Calculated properties

r2SCAN+rVV10 gives a Fm-3m cobalt(100)/Fm-3m calcium oxide (100) stack a minimum interfacial distance of 2.28 Å and an interface dipole Δ of 2.54 eV.